First-principles data

r2SCAN+rVV10 run on HgPo [F-43m] finished: net spin moment = 0.00 μB/atom
r2SCANh run on Fe2MoO12W2 [Pbcn] finished: net spin moment = 0.00 μB/atom
PET-MAD, in a cluster expansion on structures that the potential relaxed and DFT didn't run on Ba2Ga12La5Sr [R-3m], pair: Ba Sr finished: order–disorder temperature TOD from a cluster expansion (CE) of ML-potential energies = 170 K, temperature of complete disorder from a cluster expansion fitted to a machine-learned potential = 1140 K, fraction of antisite defects at 1000 K (ML potential cluster expansion) = 58.8 %, ordering energy from an MLIP-based cluster expansion = 2 meV/atom
HSE06 run on Bi2Sr5Te2 [Cmce] finished: calculated minimum direct band gap = 1.36 eV, calculated Eg^SOC = 1.06 eV
r²SCAN run on AuGaZn [F-43m] finished: V/N = 18.4 Å3/atom
r2SCAN+U run on CsCoGeO4 [Pna21] (remark: the crystal is unstable) finished: reaction energy for O2 evolution = -0.22 eV per molecule
r²SCAN run on langasite-type Ge2La3O14SbZn3, (10-12) surface plane finished: surface formation energy = 1.40 J/m2
LDA run on AlLi2O4Pr [I-42m] finished: heat of formation = -3.02 eV/atom
r2SCAN+rVV10 run on ZnAlSbTe [R3m] finished: crystallographic density Dx = 4.94 g/cc, formation energy with respect to competing phases = 9 meV/atom, atomisation energy per atom = 3.04 eV/atom
r2SCAN+rVV10 run on Ba5Br2NbO9Sc2 [P4mm] finished: heat of formation = -3.20 eV/atom
r2SCAN+U run on double perovskite La2MgMnO6 finished: maximum local moment m_max = 2.57 Bohr magnetons, μ_0M_s = 0.00 T, ferromagnetic stabilization energy relative to the lowest competing magnetic order = -3 meV per magnetic atom
r²SCAN run on KNb3Os8Sn5Sr2 [P4/mmm] finished: G = 31 GPa, modulus of elasticity in tension = 77 GPa
r²SCAN run on BFe4 [P-42_1c] finished: net spin moment = 2.10 μB/atom; vs experiment: BFe4 (amorphous): saturation moment per atom 1.66 μB
r2SCAN+rVV10 run on BiInF6 [Pmc21] finished: G = 41 GPa, modulus of elasticity in tension = 108 GPa
r²SCAN run on Ca3Pt2 [R-3] finished: bulk elastic modulus = 52 GPa
r2SCAN+U run on Mg3O4V [P2/c] finished: V/N = 9.5 Å3/atom
HSE06 run on Al2MgP4Sn [Pc] finished: calculated E_gap = 2.04 eV
r²SCAN run on Ag2Al7Ca3 [R-3m], (01-12) surface plane finished: surface formation energy = 0.98 J/m2
r²SCAN run on AlGa2InO6 [P2_1/m] finished: heat of formation = -2.31 eV/atom
r²SCAN run on Mn2RuV5 [P4/mmm], (210) surface plane finished: surface formation energy = 2.80 J/m2
r²SCAN run on GaInO6Zn3 [R3m] finished: net spin moment = 0.00 μB/atom
HSE06 run on Cs2HfO4 [Cmcm] finished: calculated E_gap = 4.91 eV
r²SCAN run on HfZr4N4 [I4/m], (310) surface finished: surface formation energy = 1.69 J/m2
r²SCAN run on AlBaGaSe4 [I222], (010) surface plane finished: surface formation energy = 0.25 J/m2
HSE06 run on HfZnGa11As13 [P1] finished: calculated E_gap = 1.75 eV
r2SCAN+rVV10 run on Na5SbSe8W [I-4m2] finished: bulk elastic modulus = 21 GPa
r²SCAN run on BiLa7O48Sb8Ti8 [P312], (10-11) surface plane finished: surface formation energy = 0.96 J/m2
HSE06 run on CuO2Pt [Pmna] finished: calculated minimum direct band gap = 2.85 eV
HSE06 run on BiO4Zr [P-1] finished: calculated E_gap = 2.51 eV
r²SCAN run on TiSi2As2SeS [Pnma] finished: net spin moment = 0.00 μB/atom
r2SCAN+U run on pyrite-type nickel fluoride finished: maximum local moment m_max = 1.76 Bohr magnetons, μ_0M_s = 0.00 T, ferromagnetic stabilization energy relative to the lowest competing magnetic order = -11 meV per magnetic atom; vs experiment: NiF2 (tetragonal, P42/mnm): ordered moment 2 μB (for Ni, 23 K)
r2SCAN+rVV10 run on NaAgAl2(CO3)2(OH)4 [C2/m] finished: net spin moment = 0.00 μB/atom